non-crystalline SiO2 with 4.1 surface OH groups per square nanometer, reaction [C2H3O2]* + Ru(C6H6)(chd) → [C2H3O2]Ru(C6H6)* + chd (Ru(C6H6)(chd) = (benzene)(1,3-cyclohexadiene)ruthenium) at a full inhibitor layer of acetic acid (bound by AcOH + OH* → C2H3O2* + H2O; 3.4 per nm²), 1.45 nm² surface unit cell by rev-vdW-DF2//r²SCAN+rVV10 (remark: not checked against measurements; from a constrained structure, not a true saddle; one patch of a glass that a learned potential made; the products lie above the transition state; the slab has a lower form) -> energy of the transition state with respect to the separated reactants 2.34 eV